crystal & space group & case & method & remark & result \\
\hline
TaAu6Al & P4/mmm & - & AM05 & - & formation enthalpy -0.04 eV atom⁻¹ \\
LaAuO2 (lanthanum gold oxide) & R-3m, #166 & at 4 GPa & DFT-r2SCAN & - & lowest zone-center optical phonon frequency (negative if imaginary) 83.45 cm⁻¹; direction-averaged optical dielectric constant 4.860; n∞ (orientational average) 2.204; birefringence Δn (ne − no) -0.042 \\
NaTiSe2 & I-4m2 & - & MACE-MPA-0 (machine-learned potential) & - & lowest zone-center optical phonon frequency (negative if imaginary) 54.55 cm⁻¹ \\
NbTaMo4 & Cmmm & - & DFT-PBEsol & without LO-TO splitting & highest Γ-point phonon frequency 271 cm⁻¹ \\
Y2ScN2 (yttrium scandium nitride) & Cm, #8 & - & PET-OMat-S (machine-learned potential) & - & Voigt–Reuss–Hill shear modulus 50.57 GPa; Hill Young's modulus EH 129.5 GPa; maximum phonon frequency at Γ (simulation cell) 510.0 cm⁻¹; Sc3N2–Y3N2 mixing energy (P-3m1 endmembers as reference) 50.55 meV atom⁻¹; Voigt-Reuss-Hill Poisson ratio ν_VRH 0.281; longitudinal sound speed in the polycrystalline material 5.827 km s⁻¹ \\
rock-salt SnTe & Fm-3m & -0.75% uniaxial strain along [001] & vdW-DF3-opt1 & - & strain energy Es 0.898 meV atom⁻¹; uniaxial tensile stress (negative in compression) -1.063 GPa \\
Ta2W2Mo intermetallic & I4mm, #107 & - & PET-OMAD-S (machine-learned potential) & - & average volume per atom 16.3 A^3/atom \\
Y2ScZn & P4mm & - & PET-OMat-S (machine-learned potential) & - & B0 48 GPa \\